First-principles data

Compound  System  Functional  Remark  Result
Pt(MeCp)Me3 adsorbed on bare InP(110)  molecular adsorbate, areal density 0.68 nm⁻²  r2SCAN+rVV10  partly dissociated, with a bond stretched by over 18%  minimum C-In distance between adsorbate C and surface In 2.57 Å; minimum Pt-P distance between adsorbate Pt and surface P 2.42 Å; maximum change in Pt–C bond length upon adsorption 1.558 Å; largest C-C bond length change upon adsorption -0.022 Å
RuCp2 adsorbed on bare In0.5Ga0.5As(110)  molecular adsorbate, areal density 0.69 nm⁻²  r2SCAN+rVV10  the alloy is an ordered stand-in  minimum C-In distance between adsorbate C and surface In 2.78 Å; largest C-C bond length change upon adsorption 0.018 Å; maximum change in Ru–C bond length upon adsorption -0.014 Å